Ba2InSbTe5 [Cmc21] / HSE / calculated band gap 1.18 eV
Mn3TeO8 [Cmc21] / HSE / calculated band gap 2.72 eV
BaPb2P2 [No. 166] / HSE / calculated band gap 0.40 eV
Ni2P2Se3S3 [No. 1] / r2SCAN+rVV10 / calculated band gap 1.37 eV
alpha-Tl4CrI6 / HSE / calculated band gap 2.00 eV
Sr2Zn5Al3 [No. 115] / r²SCAN / calculated band gap 0.00 eV
Ge3SiTe4 [No. 31] / HSE / calculated band gap 0.48 eV
RaBe(PO4)F [No. 9] / HSE / calculated band gap 7.62 eV
C7H7BF3KO [Pca21] / HSE / calculated band gap 4.99 eV
K2VCl4F [No. 123] / r2SCAN+U+rVV10 / calculated band gap 1.65 eV
NaMgRhH6 [No. 216] / r²SCAN / calculated band gap 3.33 eV
Fr2InGaI6 [No. 225] / r2SCAN+rVV10 / calculated band gap 0.22 eV
C12H17NO3S [No. 2] / HSE / calculated band gap 4.93 eV
Zn4MnTe5 [No. 82] / HSE / calculated band gap 2.54 eV
Ba2ScUS6 [P21/c] / HSE / calculated band gap 2.36 eV
K6NiCl8 [Fm-3m] / HSE / calculated band gap 4.69 eV
CaZn2Ge2 [No. 12] / r²SCAN / calculated band gap 0.00 eV
K2Sc2SnS6 [C2/m] / HSE / calculated band gap 2.19 eV
Li2Bi(CO3)(PO4) [No. 4] / HSE / calculated band gap 5.24 eV
Ba3Ga2NbO9 [No. 164] / HSE / calculated band gap 0.00 eV
Sr5SnGe2 [No. 140] / r²SCAN / calculated band gap 0.00 eV
Ca10Al3Ti4Ta3Si10O50 [P-1] / HSE / calculated band gap 4.62 eV
TlOF [No. 62] / HSE / calculated band gap 1.64 eV
Sr3Sc2O5Te [No. 123] / HSE / calculated band gap 3.17 eV